Calculated properties

Crystal & Space group & Theory & Volume [A^3/atom] \\
\hline
TaPt6Zn & P4/mmm & PBEsol & 15 \\